a free-standing (011) film of 8 cation layers cut from polar orthorhombic (Pca21) HfO2, polar axis c, at -1.5% biaxial strain, with 1 × (OH⁻ added on the positive face and H⁺ added on the negative face) per 36 Å² cell by r2SCAN+rVV10 (remark: not checked against measurements; the bare film is only metastable; sensitive to the arrangement of H) → ionization energy shift with respect to the bare film (referenced to the bulk band edge, average of both faces) 0.10 eV
T-phase (P42/nmc) Hf0.5Zr0.5O2 (001) film with 2 layers of metal ions and vacuum on both sides, indices defined for lattice constants 3.6, 3.6, 5.2 Å, hafnium and zirconium occupying alternate planes, double-sided adsorption with 2 H2O per side in a 26 Å² cell by r2SCAN+rVV10 (remark: not checked against measurements; it may have no barrier to the lower form; the bare film was held to its symmetry; sensitive to the arrangement of H; only metastable) → ionization energy shift with respect to the bare film (referenced to the bulk band edge, average of both faces) -1.77 eV